formula, symmetry, case, functional, remark, result
TaSe2, R-3m, "uniaxial [1-100] strain of +2.4%, laterally clamped", rev-vdW-DF2, -, "density of states within about 0.2 eV of the Fermi level 0.577 states/eV per atom; mean Fermi velocity 4.719 10⁵ m/s; energy relative to the unstrained cell 4.765 meV/atom; uniaxial stress, positive in tension 2.815 GPa"
YTiAu6, Pmm2, -, LDA, -, density of states within about 0.2 eV of the Fermi level 0.529 states/eV per atom
SrAuAs, P-6m2, -, r2SCAN, -, density of states within about 0.2 eV of the Fermi level 0.197 states/eV per atom; mean Fermi velocity 3.799 10⁵ m/s
PtIn4, Im-3m, -, HSEsol, doubtful, density of states within about 0.2 eV of the Fermi level 0.466 states/eV per atom; shear modulus (Hill average) 27.30 GPa; Young's modulus (Hill average) 72.99 GPa; Poisson's ratio (Hill average) 0.337; longitudinal speed of sound in a polycrystal 3.525 km/s; transverse speed of sound in a polycrystal 1.748 km/s